Simulation summary

We ran transition-state theory on optB88-vdW//r²SCAN+rVV10 on isopropoxodimethylaluminium adsorbed on a full inhibitor layer of acetic acid (bound by AcOH + OH* → C2H3O2* + H2O; 3.4 per nm²) on a-SiO2 with a surface OH coverage of 4.1 per nm² (1.45 nm² cell, gas at 10 Pa) (remark: not checked against measurements; one patch of a glass that a learned potential made; the slab has a lower form; with estimated vibrations) and found that its log10 of the fractional coverage of physisorbed or chemisorbed intact molecules in equilibrium with the gas at 250 °C, not counting reactions is -2.3. We ran transition-state theory on rev-vdW-DF2//r²SCAN+rVV10 on MoCl5 adsorbed on a full inhibitor layer of butyltrihydroxysilane (bound by Si(nBu)(OH)3 → SiC4H11O3* + ½ H2; 5.4 per nm²) on clean W(110) surface (1.48 nm² cell, gas at 10 Pa) (remark: not checked against measurements; each molecule is taken to wait as the bound ion; the adsorbed precursor is ionized, so this holds only at about one per cell; with estimated vibrations) and found that its log10 of the fractional coverage of physisorbed or chemisorbed intact molecules in equilibrium with the gas at 400 °C, not counting reactions is -2.0.